According to HSE06-D3(BJ)//r²SCAN+rVV10 with a CCSD(T) cluster correction, the etch step (*Si)(*SiH)2SiH + HBr(g) → (*Si)(*SiH)SiHBr + *SiH2 (HBr breaking the Si-Si chain bond) on hydrogen-terminated silicon (110) with one Si-H bond per top-layer atom (simulation box with 1.25 nm² in-plane area) (remark: not checked against measurements) has an adsorption energy before reaction (negative if bound) of -0.15 eV and a reaction energy (from the separated reactants to the product) of 0.06 eV.
At the RPBE//r²SCAN+rVV10 level, the reaction O-WF5* + H2O → O-WF4(OH)* + HF (co-reactant's ligand exchange; following O-H* + WF6 → O-WF5* + HF; the grafted W is bonded to one O of the surface) on OH-terminated α-cristobalite SiO2(101), 4.9 single SiOH/nm² (slab model with a 1.63 nm² lateral cell) (remark: not checked against measurements) shows an adsorption energy before reaction (negative if bound) of -0.40 eV, a reaction energy (from the separated reactants to the separated products) of 0.28 eV, a reaction energy (from the separated reactants to the separated products, at the best site found) of 0.19 eV, a reaction energy (from the separated reactants to the adsorbed products, before desorption) of 0.90 eV and a desorption energy of the gaseous product of -0.62 eV.
At the HSE06-D3(BJ)//r²SCAN+rVV10 level, the reaction Si2H6(g) → Si2H5* + H* (dissociative adsorption; Si2H5 goes to the Ge atom and H to the Si atom) at two neighbouring rebonded atoms at a step's foot (bare Si and bare Ge) on otherwise hydrogen-covered silicon (001)-(2×1) surface with SB steps in the rebonded configuration (slab model with a 4.73 nm² lateral cell) (remark: not checked against measurements) shows an adsorption energy before reaction (negative if bound) of -0.73 eV and a reaction energy (from the separated reactants to the product) of -2.64 eV.